PET-MAD-S 1.6 (machine-learned potential) predicts that rhombohedral PbCdSeTe (R3m, No. 160) (remark: without LO-TO splitting) has a top optical phonon of 135 cm-1.